Computed values

HgPb2O2Cl2 (space group No. 12), (001) facet by band alignment in G0W0 (on r2SCAN's bands) -> IP (G0W0, most stable surface) 7.02 eV, electron affinity χ at the G_0W_0 level 3.34 eV
Bi2SrO6 (space group No. 162), (0001) facet by band alignment in G0W0 (on r2SCAN's bands) -> IP (G0W0, most stable surface) 6.77 eV, electron affinity χ at the G_0W_0 level 3.65 eV
SrTl2XeS2 (space group No. 166), (0001) facet by band alignment in G0W0 (on r2SCAN's bands) -> IP (G0W0, most stable surface) 5.57 eV, electron affinity χ at the G_0W_0 level 2.05 eV
HfNF (space group No. 69), (001) facet by band alignment in G0W0 (on r2SCAN's bands) -> IP (G0W0, most stable surface) 8.65 eV, electron affinity χ at the G_0W_0 level 5.35 eV
MgSnI4 (space group P-31m), (0001) surface by band alignment in G0W0 (on r2SCAN's bands) -> IP (G0W0, most stable surface) 6.81 eV, electron affinity χ at the G_0W_0 level 3.32 eV
4H-SiC (space group P63mc), (11-20) surface by G₀W₀@r2SCAN, with the vacuum from r2SCAN -> IP (G0W0, most stable surface) 6.92 eV, electron affinity χ at the G_0W_0 level 3.45 eV [measured: SiC (4H, P63mc): electron affinity 3.6 eV; SiC (phase not stated): ionisation energy 6.5 eV (approximate value)]
HfP2S6 (space group No. 43), (110) facet by band alignment in G0W0 (on r2SCAN's bands) -> IP (G0W0, most stable surface) 7.21 eV, electron affinity χ at the G_0W_0 level 3.53 eV
niobium dioxide bromide (space group No. 11), (001) facet by band alignment in G0W0 (on r2SCAN's bands) -> IP (G0W0, most stable surface) 8.58 eV, electron affinity χ at the G_0W_0 level 5.10 eV
GeSi6C7 (space group Cmc21), (010) surface by G₀W₀@r2SCAN, with the vacuum from r2SCAN -> IP (G0W0, most stable surface) 6.26 eV, electron affinity χ at the G_0W_0 level 2.93 eV
beta-hafnium nitride iodide, (0001) facet by band alignment in G0W0 (on r2SCAN's bands) -> IP (G0W0, most stable surface) 6.30 eV, electron affinity χ at the G_0W_0 level 3.95 eV
β-niobium oxynitride, (100) facet by band alignment in G0W0 (on r2SCAN's bands) -> IP (G0W0, most stable surface) 7.75 eV, electron affinity χ at the G_0W_0 level 5.29 eV